low-density amorphous InGaZnO4 (5.24 g/cm³), O atom (bonded to 1 In and 2 Ga; 3.75 Å from the defect) at an O vacancy (charge +2; the missing O was bonded to 1 In and 2 Ga; nearest metals Ga at 1.9 Å, Ga at 2.0 Å, In at 2.6 Å, In at 3.0 Å and Zn at 3.5 Å)
functional: DFT (r2SCAN)
remark: not checked against measurements; a learned potential made the glass; without the cell's charged background, about 0.2 eV higher per unit of positive charge; with the core hole its sign may differ
initial-state ΔBE(O 1s) vs. the O mean in the defect-free film: 0.16 eV
initial-state ΔBE(O 1s) vs. the same atom without the defect: 0.14 eV